First-principles data

DFT (PBEsol) run on Sn3Si3C2 (P3m1), on the lattice of Ge3Si3C2 finished: avg. NN distance rNN = 2.080 angstrom, mean radius of the first coordination shell around the tin site = 2.468 angstrom
DFT (LDA) run on sinoite (Si2N2O), -3% biaxial strain in the (001) plane, other dimensions held finished: avg. NN distance rNN = 1.650 angstrom, shortest N nearest-neighbour distance = 1.706 angstrom, maximum distance from N to its first-shell neighbors = 1.709 angstrom